Simulation summary

## α-quartz SiO2(10-10) with 7.6 vicinal OH/nm², surface O atom (bonded to H and Si, and to Al of the adsorbate; donating an H bond to O; 0.1 Å below the adsorbate-free surface's top heavy atom) beside intact adsorbed AlCl3, coverage 0.76 per nm²
r²SCAN ΔSCF on r²SCAN+rVV10 geometries results
remark: its lab check passed, but had no case like this
E_B(O 1s) (adsorbate-free surface E_vac = 0, calibrated to one experimental line): 539.44 eV
XPS chemical shift of O 1s from the substrate component: 1.32 eV
initial-state component of the O 1s binding energy shift with respect to the substrate line: 1.21 eV
ΔBE_final(O 1s) vs. substrate peak: 0.11 eV

## fluorinated wurtzite ZnO(10-10) with 11.9 F per nm², surface O atom (bonded to 3 Zn; 2.8 Å below the adsorbate-free surface's top heavy atom; one of 2 alike) beside reacted SiHCl3 (split into Cl2HSi (on O) and Cl (on Zn)), coverage 0.75 per nm²
PBEsol ΔSCF on r²SCAN+rVV10 geometries results
remark: its lab check passed, but had no case like this; the surface is metastable, as it has a lower form; other products may be lower
E_B(O 1s) (adsorbate-free surface E_vac = 0, calibrated to one experimental line): 536.33 eV
XPS chemical shift of O 1s from the substrate component: -0.87 eV

## hydroxylated α-Al2O3(0001) slab carrying 15.3 bridging OH groups per square nanometer of surface, O atom (in CH3AlClO3; bonded to 2 O; accepting an H bond from O) of the adsorbed product of the step O-AlMeCl* + O3 → O-AlCl(OOOMe)* (earlier: AlMe2Cl monomer binds at O-H and loses Me as CH4), coverage 0.73 per nm²
PBEsol ΔSCF on r²SCAN+rVV10 geometries results
remark: its lab check passed, but had no case like this; the product may have lower forms; less sure, as electrons probably drifted into a level that the hole pulls down
E_B(O 1s) (adsorbate-free surface E_vac = 0, calibrated to one experimental line): 538.76 eV
XPS chemical shift of O 1s from the substrate component: 4.42 eV

## OH/NH-terminated β-Si3N4(0001) with 6.0 OH nm⁻² and 6.0 NH nm⁻², surface O atom (bonded to Si, and to Zn of the adsorbate; accepting an H bond from N; level with the adsorbate-free surface's top heavy atom) beside the adsorbed product of the step O-H* + ZnEt2 → O-ZnEt* + C2H6, coverage 0.67 per nm²
PBEsol ΔSCF on r²SCAN+rVV10 geometries results
remark: its lab check passed, but had no case like this; the surface is metastable, as it has a lower form; the product may have lower forms
E_B(O 1s) (adsorbate-free surface E_vac = 0, calibrated to one experimental line): 536.50 eV